Computed values

crystal  symmetry  system  functional  formation energy [eV/atom]  experiment
Li$_{2}$TiWO$_{6}$  Pc, No. 7  -  r2SCAN  -2.65  -
CaAcN$_{2}$H  R3m, No. 160  -  r²SCAN+rVV10  -1.09  -
CoCuSi4  P4/mmm  -  PBEsol  -0.26  -
ZrTi2AlH  P4/mmm  -  r2SCAN  -0.39  -
NiCr$_{2}$Se$_{4}$  C2/m, No. 12  -  r2SCAN  -0.69  -
ThUB$_{24}$  P4/mmm, No. 123  -  r2SCAN  -0.26  -
Ag$_{3}$GeS$_{3}$Cl  Cmc2$_{1}$, No. 36  -  r2SCAN  -0.36  -
Mg2Ir5CuB2  P4/mbm, No. 127  -  r2SCAN  -0.42  -
TlBiF$_{4}$  P2$_{1}$/m, No. 11  -  r²SCAN+rVV10  -2.43  -
SrNF  C2/m, No. 12  -  rev-vdW-DF2  -2.33  -
BaLa$_{2}$S$_{4}$  I$\bar{4}$2d, No. 122  -  r2SCAN  -2.49  -
Ca$_{3}$IrC$_{4}$  C2/m, No. 12  no spin  r2SCAN  -0.29  -
KBiO$_{2}$  C2/c, No. 15  -  PBEsol  -1.41  -
TaO$_{2}$ (tantalum dioxide)  P2$_{1}$/c, No. 14  -  r2SCAN  -2.85  -
Sn$_{3}$O$_{2}$(OH)$_{2}$  P$\bar{4}$2$_{1}$c, No. 114  -  r²SCAN+rVV10  -1.30  -
Gd$_{2}$SnO$_{2}$Br$_{4}$  P$\bar{3}$m1, No. 164  -  r²SCAN+rVV10  -2.35  -
Bi$_{3}$O$_{2}$S$_{2}$I  I4mm, No. 107  -  r²SCAN+rVV10  -0.90  -
V$_{4}$C$_{3}$H  R$\bar{3}$m, No. 166  -  r2SCAN  -0.53  -
Sr$_{4}$YbS$_{5}$  I4/m, No. 87  -  r2SCAN  -2.44  -
KNaBe$_{2}$Sb$_{2}$  P$\bar{6}$m2, No. 187  -  r2SCAN  -0.32  -
LuPd2Sn  Fm-3m  -  r2SCAN  -0.89  -
BaPbI  P4/nmm  -  r²SCAN+rVV10  -1.28  -
BaHSI  P6$_{3}$mc, No. 186  -  r²SCAN+rVV10  -1.48  -
CaTi$_{3}$S$_{6}$  P$\bar{3}$1m, No. 162  -  r2SCAN  -1.76  -
CaAlSiN$_{3}$ (CASN)  Cc, No. 9  -  r2SCAN  -1.35  -
KPdBi  Cmcm, No. 63  -  r²SCAN+rVV10  -0.42  -
pyrite-type platinum diphosphide  Pa$\bar{3}$, No. 205  -  r2SCAN  -0.79  -
TlSrPS4  Pnma  -  r²SCAN+rVV10  -1.10  -
Ca(ClO$_{2}$)$_{2}$ (calcium chlorite)  C2, No. 5  -  r2SCAN  -0.79  Ca(ClO2)2 (phase not stated): formation enthalpy -162.1 kcal/mol, or -1.004 eV/atom (298 K)
Al$_{2}$BP$_{3}$O$_{12}$  C2, No. 5  -  r2SCAN  -2.70  -
MgAg$_{6}$Sn  P$\bar{6}$m2, No. 187  -  r2SCAN  -0.04  -
CuCdAsSe$_{4}$  I$\bar{4}$, No. 82  -  r²SCAN+rVV10  -0.25  -